Simulation summary

Sr2BN2F (210) surface (Pnma), N termination above F, from the bulk band edges
functional: DFT (r2SCAN)
VBM depth below vacuum: 4.01 eV

TiPt8 (I4/mmm), Cu in dilute solid solution
functional: DFT (r2SCAN)
remark: it replaces Ti; with a chemical potential of -4.39 eV for the replaced atom
ΔH_sol (elemental solute reference): -0.54 eV

SrZr4Se8 (R-3m), (0001) surface, ending in half a plane of Sr over 4 Se
functional: r2SCAN+rVV10
perpendicular relaxation of the outermost strontium atoms away from the slab's central plane: -0.32 angstrom

Mo0.75Cr0.25P4 (C2/c), disordered solid solution
functional: DFT (r2SCAN)
mean magnitude of ms(Cr) inside atomic spheres: 0.95 μ_B
mean magnitude of ms(Mo) inside atomic spheres: 0.07 μ_B

SrPd2Al5 (103) surface (Immm), Pd termination above 2 Al
functional: DFT (r2SCAN)
surface energy: 1.12 J/m^2

low quartz (SiO2), As_Si–As_Si complex
functional: DFT (r2SCAN)
remark: the host may rearrange around As_Si–As_Si(0)
binding energy Eb for As_Si⁻ + As_Si⁺ → (As_Si–As_Si)⁰ (positive = bound): 2.01 eV

YAg2GaS4 (P1), F_S defect, site 1a at 0.88 0.36 0.27, in the growth that favours it most
functional: r2SCAN with HSE06 band edges
E_f(q = +1, EF = E_VBM): 0.42 eV
E_f(q = -1, EF = E_VBM): 3.00 eV

wurtzite GaN (P63mc), S_N–As_N complex
functional: hybrid DFT (HSE06)
binding energy Eb for Fermi energy at the valence band edge (positive = bound): -0.26 eV
binding energy Eb for Fermi energy at mid-gap (positive = bound): -0.03 eV
binding energy Eb for Fermi energy at the conduction band edge (positive = bound): -0.03 eV
binding energy Eb for neutral defects (positive = bound): -0.03 eV

La2O3, H migration by the interstitial mechanism, hexagonal, charge +1
functional: RPA+ on r2SCAN's orbitals
remark: this method missed its lab check
migration energy within the (0 0 1) plane: 0.50 eV

rhombohedral La2CoMnO6, V_Co⁰ defect, Co-rich
functional: r2SCAN+U
formation energy E_f: 3.30 eV

gamma-TeO2 (P212121), Sn_Te defect
functional: DD-RSH-CAM
remark: further charges may be stable
(-/0) level relative to the valence band maximum: 2.85 eV
(-/0) level's depth below the conduction band minimum: 2.32 eV
(2-/-) level relative to the valence band maximum: 2.93 eV
(2-/-) level's depth below the conduction band minimum: 2.24 eV

UH12C8O6 (011) surface (P-1), H termination above C and 2 H, from the bulk band edges
functional: hybrid DFT (HSE06)
electron affinity χ: 3.76 eV